Calculated properties

- Cu2O(111) (clean surface), C atom (bonded to O and Mo, and to Cu of the surface) of intact adsorbed Mo(CO)6, 0.81 nm⁻² coverage: r²SCAN+rVV10 (remark: another termination may be more stable; the surface is metastable, as it has a lower form; partly dissociated, with a bond stretched by over 18%; includes a rearrangement of the slab; a bond of the surface opens) carbon–oxygen bond length 1.16 angstrom, carbon–molybdenum bond length 2.09 angstrom, d(C–Cu_surf) 1.98 angstrom, vertical position with respect to the top non-H surface atom prior to adsorption 1.4 angstrom
- beta-Ga2O3, defect pair of Zn substituting for Ga and C substituting for O, q = 0, 3-coordinate O and 4-coordinate Ga sites, point group C1: HSE06 at r²SCAN's lattice C-O bond distance at the defect site 1.452 angstrom
- bare AlN(10-10), C atom (in C6O5W; bonded to O and W; one of 4 alike) of reacted W(CO)6 (split into C6O5W (on Al and N) and O (on Al)), coverage 1.08 per nm²: r²SCAN+rVV10 (remark: other products may be lower) carbon–oxygen bond length 1.14 angstrom, carbon–tungsten bond length 2.03 angstrom, vertical position with respect to the top non-H surface atom prior to adsorption 3.4 angstrom
- bare Cu(111), C atom (in C4CoO4; bonded to O and Co; one of 2 alike) of reacted Co2(CO)8 (split into 2 × C4CoO4 (on Cu)), coverage 1.14 per nm²: r²SCAN+rVV10 (remark: other products may be lower) carbon–oxygen bond length 1.14 angstrom, carbon–cobalt bond length 1.74 angstrom, vertical position with respect to the top non-H surface atom prior to adsorption 3.9 angstrom